Calculated properties

compound, system, theory, remark, result
one sulfur atom introduced into the amorphous Ru50Ta50 structure, "in one cell, at the most stable site, with nearby atoms Ru 2.26, Ru 2.27, Ru 2.36, Ta 2.36, Ta 2.52, Ta 2.53, Ru 2.63 Å away, without zero-point energy", RPBE on rescaled r2SCAN geometries, not checked against measurements; a learned potential made the glass, "solution energy E_sol at the lowest-energy site (per atom, referenced to triplet S2 gas) -1.27 eV"
one nitrogen atom introduced into the amorphous Ru72B28 structure, "single model, ground-state site, Ru neighbours (1.98, 1.99, 2.02, 2.03, 2.05 Å), ZPE not included", r2SCAN meta-GGA, "not checked against measurements; a most stable site has a host atom moved to another place, and a lower one may have been missed; a learned potential made the glass", "E_sol (most stable site, per atom, vs. N2 gas) 0.28 eV"
one nitrogen atom introduced into the amorphous Ru80P20 structure, "before zero-point correction, for one supercell, atom in its lowest-energy position 1.94 Å, 1.97 Å, 2.00 Å and 2.02 Å from four nearby Ru atoms", PBEsol on rescaled r2SCAN geometries, not checked against measurements; a learned potential made the glass, "E_sol (most stable site, per atom, vs. N2 gas) 0.09 eV"
an extra O atom in amorphous Mo36Si18N46, "in one cell, at the most stable site, with nearby atoms Si 1.62, Si 1.64, N 2.56 Å away, without zero-point energy", RPBE on rescaled r2SCAN geometries, "not checked against measurements; a most stable site has a host atom moved to another place, and a lower one may have been missed; a learned potential made the glass", "solution energy E_sol at the lowest-energy site (per atom, referenced to triplet O2 gas) -2.82 eV"
one helium atom introduced into the amorphous W2N structure, "in one cell, at the most stable site, with nearby atoms N 2.20, W 2.22, N 2.23, N 2.24, W 2.40, N 2.46, N 2.50, W 2.77 Å away, without zero-point energy", RPBE on rescaled r2SCAN geometries, not checked against measurements; a learned potential made the glass, "solution energy of helium at the most stable site per atom, w.r.t. He gas 1.40 eV"
one argon atom introduced into the amorphous Ti35Si22N43 structure, "in one cell, at the most stable site, with nearby atoms Ti 2.83, N 2.90, N 2.91, N 3.03, Ti 3.15, N 3.21, Si 3.25, Ti 3.46 Å away, without zero-point energy", RPBE on rescaled r2SCAN geometries, not checked against measurements; a learned potential made the glass, "solution energy of argon at the most stable site per atom, w.r.t. Ar gas 1.34 eV"
one helium atom introduced into the amorphous Ta4N5 structure, "in one cell, at the most stable site, with nearby atoms N 2.44, N 2.44, N 2.47, N 2.49, N 2.51, N 2.51, Ta 2.59, Ta 2.71, Ta 2.76, Ta 3.08, Ta 3.18 Å away, without zero-point energy", r2SCAN meta-GGA, not checked against measurements; a learned potential made the glass, "solution energy of helium at the most stable site per atom, w.r.t. He gas 0.64 eV"
one fluorine atom introduced into the amorphous Ta50Si20N30 structure, "in one cell, at the most stable site, with nearby atoms Ta 2.07, Si 2.48, Ta 2.63 Å away, without zero-point energy", r2SCAN meta-GGA, "not checked against measurements; the glass itself settled at a site, which makes this unsure; a learned potential made the glass", "E_sol (most stable site, per atom, vs. F2 gas) -3.79 eV"
one chlorine atom introduced into the amorphous W36Si14N50 structure, "in one cell, at the most stable site, with nearby atoms W 2.51, N 2.67, N 2.69, W 2.72, N 2.82 Å away, without zero-point energy", RPBE on rescaled r2SCAN geometries, not checked against measurements; a cell of the glass isn't fully settled; a learned potential made the glass, "E_sol (most stable site, per atom, vs. Cl2 gas) -0.38 eV"
one fluorine atom introduced into the amorphous Ru72B28 structure, "in one cell, at the most stable site, with nearby atoms Ru 2.18, Ru 2.23, Ru 2.27, B 2.44, Ru 2.70, Ru 2.74, Ru 2.75 Å away, without zero-point energy", RPBE on rescaled r2SCAN geometries, "not checked against measurements; a site's energy may be too low, if the glass itself settled; a most stable site has a host atom moved to another place, and a lower one may have been missed; a learned potential made the glass", "E_sol (most stable site, per atom, vs. F2 gas) -0.49 eV"
one fluorine atom introduced into the amorphous W64B20N16 structure, "not ZPE-corrected, mean across cells", PBEsol on rescaled r2SCAN geometries, "not checked against measurements; a most stable site has a host atom moved to another place, and a lower one may have been missed; a site's energy may be too low, if the glass itself settled; a cell of the glass isn't fully settled; a learned potential made the glass", "E_sol (most stable site, per atom, vs. F2 gas) -2.28 eV"
one helium atom introduced into the amorphous WSi2 structure, "in one cell, at the most stable site, with nearby atoms Si 2.41, Si 2.53, Si 2.55, Si 2.69, Si 2.70, Si 2.71, W 2.95, W 3.05, W 3.32, W 3.44, W 3.50 Å away, without zero-point energy", r2SCAN meta-GGA, "not checked against measurements; a most stable site has a host atom moved to another place, and a lower one may have been missed; a learned potential made the glass", "solution energy of helium at the most stable site per atom, w.r.t. He gas 1.27 eV"